Calculated properties

crystal & symmetry & system & lab value & method & result \\
\hline
strontium lutetium indium telluride Sr$_{2}$LuInTe$_{4}$ & No. 10 & under 3 GPa pressure & - & DFT-PBEsol & reflectance (589 nm) 33.78 %; refractive index n (λ = 589 nm) 3.500; extinction coefficient k at 589 nm 0.944; refractive index n (λ = 193 nm) 1.213; extinction coefficient k at 193 nm 2.108 \\
Y-Au-Sn-Al compound YAu$_{2}$SnAl & No. 129 & with the lattice vectors of YAu$_{2}$GaAl & - & DFT-r2SCAN & reflectance (589 nm) 47.26 %; refractive index n (λ = 589 nm) 2.858; extinction coefficient k at 589 nm 2.607; refractive index n (λ = 193 nm) 1.235; extinction coefficient k at 193 nm 1.973 \\
Hf-V-In compound Hf$_{2}$VIn & No. 123 & (001)-plane biaxial strain: +1% & - & N12 & reflectance (589 nm) 53.90 %; refractive index n (λ = 589 nm) 4.639; extinction coefficient k at 589 nm 2.908; refractive index n (λ = 193 nm) 1.119; extinction coefficient k at 193 nm 2.027 \\
Hg3S2Se & P-4m2 & - & - & DFT-PBEsol & reflectance (589 nm) 32.32 %; refractive index n (λ = 589 nm) 3.270; refractive index n (λ = 193 nm) 2.205; extinction coefficient k at 193 nm 1.407 \\
Ag-Pt-Cu-Al compound AgPtCuAl$_{5}$ & No. 99 & with the lattice vectors of CoPtCuAl$_{5}$ & - & DFT-r2SCAN & reflectance (589 nm) 72.81 %; refractive index n (λ = 589 nm) 2.897; extinction coefficient k at 589 nm 5.238; refractive index n (λ = 193 nm) 1.044; extinction coefficient k at 193 nm 1.874 \\
tin niobium selenide SnNbSe$_{4}$ & No. 12 & - & - & r2SCAN+rVV10 & reflectance (589 nm) 31.20 %; refractive index n (λ = 589 nm) 2.390; extinction coefficient k at 589 nm 1.550; refractive index n (λ = 193 nm) 1.748; extinction coefficient k at 193 nm 2.325 \\
IrRh6In & P4/mmm & - & - & DFT-PBEsol & reflectance (589 nm) 77.13 %; refractive index n (λ = 589 nm) 2.401; refractive index n (λ = 193 nm) 0.985; extinction coefficient k at 193 nm 1.887 \\
copper titanate & No. 62 & - & - & DFT-PBEsol & reflectance (589 nm) 28.60 %; refractive index n (λ = 589 nm) 3.086; extinction coefficient k at 589 nm 0.769; refractive index n (λ = 193 nm) 1.930; extinction coefficient k at 193 nm 1.332 \\
Sc5IrIn4 & P4/mmm & +1% biaxial strain in the (001) plane & - & DFT-PBEsol & reflectance (589 nm) 53.95 %; refractive index n (λ = 589 nm) 3.159; extinction coefficient k at 589 nm 3.185; refractive index n (λ = 193 nm) 0.790; extinction coefficient k at 193 nm 2.277 \\
V-Mo-Ru compound V$_{4}$Mo$_{3}$Ru & No. 123 & - & - & DFT-r2SCAN & reflectance (589 nm) 61.98 %; refractive index n (λ = 589 nm) 3.773; extinction coefficient k at 589 nm 4.113; refractive index n (λ = 193 nm) 0.812; extinction coefficient k at 193 nm 2.901 \\
discandium carbide & No. 164 & under 8 GPa pressure & - & DFT-r2SCAN & reflectance (589 nm) 35.23 %; refractive index n (λ = 589 nm) 2.983; extinction coefficient k at 589 nm 1.599; refractive index n (λ = 193 nm) 1.838; extinction coefficient k at 193 nm 1.474 \\
GeSeTe & P21/m & - & - & rev-vdW-DF2 & reflectance (589 nm) 52.76 %; refractive index n (λ = 589 nm) 2.950; extinction coefficient k at 589 nm 3.062; refractive index n (λ = 193 nm) 1.065; extinction coefficient k at 193 nm 2.041 \\
Ti9In2GaN3 & P-3m1 & - & - & DFT-r2SCAN & reflectance (589 nm) 50.35 %; refractive index n (λ = 589 nm) 4.339; extinction coefficient k at 589 nm 2.540; refractive index n (λ = 193 nm) 1.346; extinction coefficient k at 193 nm 2.579 \\
AlB2-type TaB2 & P6/mmm & - & - & DFT-r2SCAN & reflectance (589 nm) 69.28 %; refractive index n (λ = 589 nm) 2.089; extinction coefficient k at 589 nm 4.202; refractive index n (λ = 193 nm) 2.210; extinction coefficient k at 193 nm 2.047 \\
nickel gallium oxide NiGaO$_{3}$ & No. 194 & with the lattice vectors of MnGaO$_{3}$ & - & DFT-r2SCAN & reflectance (589 nm) 22.11 %; refractive index n (λ = 589 nm) 1.609; extinction coefficient k at 589 nm 1.207; refractive index n (λ = 193 nm) 1.347; extinction coefficient k at 193 nm 0.739 \\
Ba2AgLiTe2F2 & P-4m2 & - & - & G0W0+BSE & reflectance (589 nm) 16.96 %; refractive index n (λ = 589 nm) 2.400 \\
La-Co-Sn compound La$_{5}$CoSn & No. 123 & (001)-plane biaxial strain: -2.4% & - & DFT-r2SCAN & reflectance (589 nm) 58.75 %; refractive index n (λ = 589 nm) 2.706; extinction coefficient k at 589 nm 3.536; refractive index n (λ = 193 nm) 0.851; extinction coefficient k at 193 nm 2.100 \\
palladium nickel silicide PdNi$_{2}$Si$_{2}$ & No. 139 & under 2 GPa pressure & - & DFT-r2SCAN & reflectance (589 nm) 58.85 %; refractive index n (λ = 589 nm) 2.952; extinction coefficient k at 589 nm 3.616; refractive index n (λ = 193 nm) 1.696; extinction coefficient k at 193 nm 1.990 \\
MgAl2SiO6 & P-3m1 & - & - & HSE06+BSE & reflectance (589 nm) 7.603 %; refractive index n (λ = 589 nm) 1.761 \\
α-PbO2-type tin dioxide & - & (100)-plane biaxial strain: -3% & unstrained SnO2 (rutile, P42/mnm): refractive index = 2.006 & HSE06+BSE & reflectance (589 nm) 12.26 %; refractive index n (λ = 589 nm) 2.078 \\
Ag2MnSeO6 & R3 & - & - & DFT-PBEsol & reflectance (589 nm) 33.84 %; refractive index n (λ = 589 nm) 3.253; extinction coefficient k at 589 nm 1.257; refractive index n (λ = 193 nm) 1.833; extinction coefficient k at 193 nm 1.015 \\
zinc titanium nitride & No. 141 & - & - & DFT-r2SCAN & reflectance (589 nm) 46.13 %; refractive index n (λ = 589 nm) 4.887; extinction coefficient k at 589 nm 1.277; refractive index n (λ = 193 nm) 2.253; extinction coefficient k at 193 nm 1.885 \\
chromium disulfide & No. 42 & with the lattice vectors of VS$_{2}$ & - & rev-vdW-DF2 & reflectance (589 nm) 55.05 %; refractive index n (λ = 589 nm) 3.011; extinction coefficient k at 589 nm 3.272; refractive index n (λ = 193 nm) 0.932; extinction coefficient k at 193 nm 1.597 \\
W-Ni compound WNi$_{3}$ & No. 194 & - & - & DFT-r2SCAN & reflectance (589 nm) 64.25 %; refractive index n (λ = 589 nm) 5.198; extinction coefficient k at 589 nm 4.444; refractive index n (λ = 193 nm) 1.149; extinction coefficient k at 193 nm 2.264 \\